- ordered HgS0.6Se0.2Te0.2 (space group R3m, #160): SevenNet-l3i5 (machine-learned potential) ΔH_f 0.01 eV per atom